We ran ωB97M-V//ωB97X-D3(BJ) on the RuCl(NH2)⁻ + Cl dissociation channel of electron attachment to an isolated RuCl2(NH2) molecule (remark: not checked against measurements) and found that its reaction threshold energy from thermochemistry at 0 K is 1.13 eV.
When cyclo[C(CH2CH3)(SiCl3)CHCHCHCH] adsorbed on Ru/Si-terminated CsCl-type RuSi(110) is calculated with rev-vdW-DF2, the shortest C–Ru bond length between adsorbate and surface is 2.27 Å, the length of the longest C-C bond within the adsorbed species is 1.54 Å, the adsorbate C–Si bond length is 1.96 Å and the adsorbate Si–Cl bond length is 2.06 Å.
When a Zn atom (neighbours O at 1.89, 1.96 and 2.11 Å; H at 1.59 Å; nearest metal Ga at 2.92 Å; 1.59 Å from the defect) at interstitial H (charge -1; as H on metal; nearest metals Zn at 1.6 Å, In at 1.9 Å, Zn at 2.6 Å, Ga at 3.0 Å and In at 3.3 Å) in amorphous InGaZnO4 (a-InGaZnO4) is calculated with HSE06 on r2SCAN geometries (remark: such values missed their lab check; a learned potential made the glass; usually not the lowest form at this charge), the nuclear quadrupole coupling constant C_Q of ⁶⁷Zn is 26.6 MHz and the asymmetry parameter of the nuclear quadrupole interaction is 0.89.
When Si on N's site in wurtzite AlN [P63mc] (charge -1, no free-carrier scattering, 1e20 defects/cm³) is calculated with HSE06 (partly with r2SCAN force constants) + T-matrix and Boltzmann transport (remark: the same calculation in r2SCAN missed its lab check on dopants that give free carriers; the change in the bonds probably reaches beyond the atoms calculated), the mean phonon-defect scattering rate at 2 THz (mass perturbation only) is 0.032 ns⁻¹, the mean phonon-defect scattering rate at 3 THz (mass perturbation only) is 0.17 ns⁻¹, the mean phonon-defect scattering rate at 4 THz (mass perturbation only) is 0.59 ns⁻¹, the mean phonon-defect scattering rate at 6 THz (mass perturbation only) is 4.4 ns⁻¹, the mean phonon-defect scattering rate at 8 THz (mass perturbation only) is 14 ns⁻¹ and the mean phonon-defect scattering rate at 12 THz (mass perturbation only) is 8.4 ns⁻¹.
We ran transition-state theory on RPBE//r2SCAN+rVV10 on the ligand transfer F* + SiCl3(CH3) → Cl* + SiFCl2(CH3), which hands Cl to a top Hf atom (originally bonded to 5 F and 3 O) on fluorine-terminated m-HfO2(-111) with a F surface density of 18.3 nm⁻² (1.31 nm² cell) (remark: r2SCAN+rVV10 missed its lab check on barriers; the products lie above the transition state; the starting site has a lower form; the surface is metastable, as it has a lower form) and found that its log10 r (r in s⁻¹ per free site) from the gas phase at 1 Torr, 150 °C is -23.6, its log10 r (r in s⁻¹ per free site) from the gas phase at 1 Torr, 250 °C is -19.1 and its log10 r (r in s⁻¹ per free site) from the gas phase at 1 Torr, 350 °C is -16.0.
We ran ωB97X-D3(BJ) on the transition state of the gas-phase reaction Si(CH3)3(N(CH3)2) + Si(OOH)(OSiH3)3 → Si(CH3)3(OOSi(OSiH3)3) + HN(CH3)2 (singlet path; second reactant: a molecular model of a hydroperoxide; surface modeled: silica) and found that its d(Si–N) of the breaking bond is 1.90 Å, its order of the breaking silicon-nitrogen bond from Mayer analysis is 0.75, its d(H–O) of the breaking bond is 1.87 Å, its order of the breaking hydrogen-oxygen bond from Mayer analysis is 0.03, its r_Si–O (forming bond) is 2.42 Å and its Mayer bond order of the developing silicon–oxygen bond is 0.22.
When nitrogen substituting for oxygen (NO) in c-diindium trioxide (charge +3, spin 1, about C1 symmetry, nucleus: N with 1 O at 1.26 Å and 1 In at 2.32 Å, part of the defect and with the most spin) is calculated with HSE06, the site-projected net spin of p character (PAW sphere) is 0.816 electrons.
We ran r2SCAN+rVV10 on Ru_n (n = 3) on an α-cristobalite SiO2(101) slab carrying 4.9 surface NH2 groups/nm² (unreacted with the surface) (remark: this method missed its lab check; may include a change of the surface itself; rests on an intact structure that is metastable against reacting with the surface; the surface is metastable, as it has a lower form) and found that its energy of the heaped or upright form less the flat-lying form is -0.20 eV.
When the reaction CH3N* → CH2N* + H* on Si-terminated ZrSi2(021) (axes c < a < b) is calculated with rev-vdW-DF2 (remark: this method missed its lab check), the E_a from the adsorbed reactant is 0.86 eV.
When In–N bond cleavage in In(OH)2(H2O)-NH2 (a cluster model of InN) by HF in aqueous solution (3 further explicit waters, etchant at 1 mol/L, a path on which the metal first binds the new group) is calculated with ωB97M-V/C-PCM//B3LYP-D4 (remark: this method missed its lab check; the metal has fewer neighbors than in many solids, so may react far more easily than its film; the metal may hold too few waters; ωB97M-V's barriers on metals are below measured ones), the Gibbs free energy of activation ΔG‡ at 25 °C for the greatest climb from the reactants or any previously reached minimum is 50.5 kJ mol⁻¹ and the log10 of the per-bond transition state theory rate in s⁻¹ at 25 °C in 1 M etchant is 3.9.
We ran r2SCAN+rVV10 on a free-standing ZrO2 slab (parent phase: polar orthorhombic Pca21, orientation: (100), cation layers: 6) (polar axis c, with 2 HF taken up on each face per 26 Å² cell) (remark: not checked against measurements) and found that its mean cation–anion bond length in cation layer 1 (numbered from the surface, average of the two faces) is 2.123 Å, its mean cation–anion bond length in cation layer 2 (numbered from the surface, average of the two faces) is 2.149 Å and its mean cation–anion bond length in cation layer 3 (numbered from the surface, average of the two faces) is 2.149 Å.
We ran r2SCAN on a Zn atom (bonded to 4 O at 1.87 to 2.15 Å) in a-InGaZnO (In:Ga:Zn = 1:1:2) (defect-free, quenched sample 2) (remark: such values missed their lab check; a learned potential made the glass) and found that its nuclear quadrupole coupling constant C_Q of ⁶⁷Zn is -29.2 MHz and its asymmetry parameter of the nuclear quadrupole interaction is 0.81.
We ran harmonic transition-state theory on optB88-vdW//rev-vdW-DF2 on the reaction Mo(CH2CHCH2)Cp(CO)2* → MoCp(CO)2* + CH2CHCH2* on Mo(110) precovered with 1.1 (Cp) per nm² (1.75 nm² cell) (remark: the same calculation in rev-vdW-DF2 missed its lab check on clean surfaces' barriers; the saddle has no imaginary mode on a rigid slab; may be too fast, as any rise to the separated fragments isn't counted) and found that its decadic logarithm of the reactive sticking coefficient at 300 °C in the absence of blocking by the layer is 0.0.
When a Mo atom (bonded to 14 Mo at 2.72 to 3.20 Å; 4.4 Å into the electrode from the electrode's outer plane) in a stack of amorphous SiO2 between Mo(110) electrodes with 1.8 more O per nm² is calculated with r2SCAN ΔSCF (remark: atoms' shifts narrowly missed their lab check; one small model of the interface; the stack has a lower, rebuilt form), the molybdenum 3d5/2 photoelectron binding energy E_b below the Fermi level, calibrated to one experimental reference line is 228.07 eV and the relative Mo 3d binding energy (mean line inside the electrode set to zero) is 0.00 eV.
We ran r2SCAN on the •Ge≡Ge3 defect near the GeO2/Ge(001) interface (0.9 Å into the Ge from interface 1, total charge 0, reaction: Ge-H + H2O → Ge-OH + H2) (remark: one path at one site in one model; not checked against measurements) and found that its forward activation energy is 1.76 eV.
When a C atom (bonded to 3 H and N; one of 3 alike) of intact adsorbed NMe3 on bare CoSi2(111), ending in a Si-Co-Si trilayer (coverage 0.91 per nm²) is calculated with RPBE ΔSCF on r2SCAN+rVV10 geometries (remark: its lab check passed, but had no case like this), the binding energy of the C 1s photoemission line (zero at the Fermi level, calibrated using one measured line) is 285.82 eV.
When the elementary step CH3CHO* + * → CH3CO* + H* on Ru(10-15) is calculated with harmonic transition-state theory on rev-vdW-DF2 (remark: this method missed its lab check on barriers), the log10(k_f/s⁻¹) at 200 °C is 12.9, the log10(k_f/s⁻¹) at 300 °C is 13.1, the log10(k_f/s⁻¹) at 400 °C is 13.1, the log10 k_b (s⁻¹ per site, unit coverages) at 300 °C is 9.2 and the log10 of the reactive uptake coefficient per gas-surface collision at T = 300 °C is 0.0.
When the elementary step CH2CCH* + * → CH2CC* + H* on Cu(111) is calculated with harmonic transition-state theory on r2SCAN+rVV10//rev-vdW-DF2 (remark: the same calculation in rev-vdW-DF2 missed its lab check on barriers), the log10(k_f/s⁻¹) at 200 °C is -0.5, the log10(k_f/s⁻¹) at 300 °C is 1.9, the log10(k_f/s⁻¹) at 400 °C is 3.6 and the log10 k_b (s⁻¹ per site, unit coverages) at 300 °C is 3.9.
When a Ge dangling bond (backed by two Si and one Ge) near the interface of SiO2 on relaxed Si0.5Ge0.5(001) (0.9 Å into the Si0.5Ge0.5 from interface 1, total charge 0, reaction: Ge• + H2O → Ge-OH + H) is calculated with HSE06 + transition-state theory with a kT/h prefactor (remark: one path at one site in one model; the released atom ends up bonded, not free; not checked against measurements), the order of magnitude, log10(k/s⁻¹), of the forward rate with zero-point vibrational energy correction at 125 °C is 2.5 and the order of magnitude, log10(k/s⁻¹), of the forward rate with zero-point vibrational energy correction at 400 °C is 7.0.
We ran r2SCAN+rVV10//rev-vdW-DF2 on atomic Al adsorbed on Al-terminated Al3Ta(110) (1.4 nm² cell) (remark: not checked against measurements; lies above a mixture of thinner and denser layers in rev-vdW-DF2) and found that its average formation energy per adsorbed species at 15.1 per square nanometre, referred to solid aluminum is 0.05 eV.
We ran r2SCAN+rVV10 on a ferroelectric Pca2_1 HfO2(111) film sandwiched between Mo-terminated MoN(0001) electrodes under short-circuit conditions (6 cation planes thick, NiAs-type MoN strained to fit the film, abrupt single-domain model, polarization counted from cubic fluorite) (remark: not checked against measurements) and found that its lower principal misfit strain in the electrode fitted to the film (+ tensile, − compressive) is -5.9 % and its maximum principal strain of the electrode matched to the film (tensile positive) is -3.4 %.
We ran B2GP-PLYP-D3(BJ)//ωB97X-D3(BJ) on the gas-phase dissociative ionization e⁻ + GeHEt → GeH⁺ + C2H5 + 2 e⁻ (remark: not checked against measurements) and found that its reaction threshold energy from thermochemistry at 0 K is 10.24 eV.
When the gas-phase negative-ion formation process BI + e⁻ → I⁻ + B is calculated with CCSD(T)//ωB97X-D3(BJ) (remark: not checked against measurements), the reaction threshold energy from thermochemistry at 0 K is 0.41 eV.
We ran r2SCAN+rVV10 on a free-standing (010) film of 10 cation layers cut from β (C2/m) Ga2O3 (indexed on a 12.2 × 3.0 × 5.8 Å cell, with 2 NH3 taken up on each face per 69 Å² cell) (remark: not checked against measurements) and found that its diagonal component of the surface stress tensor along the 5.81 Å cell edge (tension positive) is 0.10 N/m, its diagonal component of the surface stress tensor perpendicular to the 5.81 Å lattice vector (tension taken as positive) is -0.54 N/m and its absolute shear surface stress along the 5.81 Å lattice vector is 0.39 N/m.
We ran RPBE ΔSCF on r2SCAN+rVV10 geometries on a C atom (bonded to 2 H and 2 C) of intact adsorbed EtCOOH on clean (001)-oriented C54 TiSi2 surface (coverage 0.64 per nm²) (remark: not checked against measurements; the thin slab distorts; the surface is metastable, as it has a lower form; a bond of the surface opens) and found that its core-level C 1s binding-energy shift (relative to C bonded to 2 H and 2 C in gaseous EtCOOH, after adding the adsorbate-free surface's work function) is -2.00 eV.
When nitrogen at an interstitial site (N_i) in iridium monosilicide (IrSi) [Pnma, No. 62] (most stable site, N next to 1 Si and 3 Ir, N taken from N2 gas) is calculated with RPBE on rescaled r2SCAN geometries (remark: not checked against measurements), the heat of solution without zero-point correction is 2.11 eV and the solution energy including r2SCAN zero-point energy is 2.16 eV.
We ran optB88-vdW//r2SCAN+rVV10 on the reaction O-H* + SiCl4 → O-SiCl3* + HCl on a-Al2O3 slab with 7.2 surface OH per nm² (1.11 nm² cell) (remark: r2SCAN+rVV10 missed its lab check on barriers; a higher saddle may lie on the way; includes a surface proton's move; one patch of a glass that a learned potential made; other bonds change too; the slab has a lower form) and found that its barrier height measured from the adsorbed state is 0.17 eV.
When N migration at W(110) (toward the bulk) (the most weakly bound atom of an adsorbed layer of 5.3 N atoms/nm² (3 per cell), with the others left on the surface, from its most stable site on the surface to that up to 2.15 Å deep) is calculated with RPBE + harmonic transition-state theory on rescaled rev-vdW-DF2 geometries and vibrations (remark: not checked against measurements), the log10 of the rate coefficient in 1/s at 200 °C is -16.9, the log10 of the rate coefficient in 1/s at 300 °C is -11.8 and the log10 of the rate coefficient in 1/s at 400 °C is -8.2.
We ran B2GP-PLYP-D3(BJ)//ωB97X-D3(BJ) on the gas-phase dissociative ionization e⁻ + ZnMe(NCO) → Zn(NCO) + CH3⁺ + 2 e⁻ (remark: not checked against measurements) and found that its reaction threshold energy from thermochemistry at 0 K is 13.03 eV.
When the dissociation of Ti(CH3CH(CH3)O)(NH2)* into Ti(NH2)* and CH3CH(CH3)O* on N/Ti-terminated TiN(100) is calculated with RPBE//rev-vdW-DF2 (remark: this method puts whole depositions too far uphill), the ΔE of reaction with adsorbates at infinite separation is 1.62 eV.
We ran r2SCAN + T-matrix and Boltzmann transport on interstitial H in MgO [Fm-3m] (charge +1, no free-carrier scattering, 1e20 defects/cm³) (remark: this method missed its lab check on dopants that give free carriers; the defect's scattering is probably a little low) and found that its phononic thermal conductivity k_ph at 200 K is 62.7 W/(m·K), its phononic thermal conductivity k_ph at 400 K is 32.4 W/(m·K) and its phononic thermal conductivity k_ph at 600 K is 21.3 W/(m·K).
We ran r2SCAN-D4//ωB97X-D3(BJ) on the gas-phase oxidative addition RhH(CO)3 + H2O → RhH2(OH)(CO)3 (remark: the same calculation in ωB97M-V missed its lab check on activation energies) and found that its activation enthalpy ΔH‡ at 298 K for the singlet pathway from isolated reactants is 133.0 kJ mol⁻¹.